Zr$_2$AlN MAX phase, (10$\bar{1}$0) face by RPBE → DFT (RPBE) adsorption energy for H* -0.762 eV
BiAl₇Te₁₆O₄₄ in P1, triclinic by r²SCANh → average volume per atom 14.7 Å³/atom